{"formula": "K3Zn2As2", "sg": "R-3m", "xc": "rev-vdW-DF2", "net magnetic moment μ [μB per atom]": 0.00}
{"formula": "CaCu2O4", "sg": "No. 68", "xc": "DFT (r2SCAN)", "net magnetic moment μ [μB per atom]": 0.00}
{"formula": "BaMgSiO4", "sg": "No. 173", "xc": "DFT (r2SCAN)", "net magnetic moment μ [μB per atom]": 0.00}
{"formula": "Ba2LuHfHO5", "sg": "No. 123", "xc": "HSEsol", "net magnetic moment μ [μB per atom]": 0.00}
{"formula": "Sr2BiScO6", "sg": "P21/c", "xc": "DFT (r2SCAN)", "net magnetic moment μ [μB per atom]": 0.00}
{"formula": "Si11C13", "sg": "No. 185", "xc": "hybrid DFT (HSE06)", "net magnetic moment μ [μB per atom]": 0.00}
{"formula": "Er3Sb5O12", "sg": "I-43m", "xc": "DFT (r2SCAN)", "remark": "4f moments left out", "net magnetic moment μ [μB per atom]": 0.00}
{"formula": "Ba2YTaO6", "sg": "No. 225", "xc": "DFT (r2SCAN)", "net magnetic moment μ [μB per atom]": 0.00}